A tin substitutional on gallium paired with a manganese substitutional on gallium in gallium nitride (GaN) (charge state 0, total spin 5/2, approximate point group C1) was studied in r2SCAN on HSE06 geometries, where its N↑ − N↓ summed over all Ga atoms equals 0.12 electrons, its N↑ − N↓ summed over all Mn atoms equals 4.47 electrons, its N↑ − N↓ summed over all N atoms equals 0.40 electrons and its N↑ − N↓ summed over all Sn atoms equals 0.01 electrons.